Calculated properties

crystal	symmetry	system	theory	result
W₅Mo₂C₇	#8	+3.6% uniaxial strain along [001], other dimensions held	PET-OMAD-S (machine-learned potential)	strain energy E_s 26.31 meV per atom; longitudinal stress in uniaxial tension (+) or compression (−) 21.96 GPa
AgBP₂S₆	-	nanosheet, -0.75% biaxial strain in its plane	PBE0@PBE	CBM depth below vacuum 3.74 eV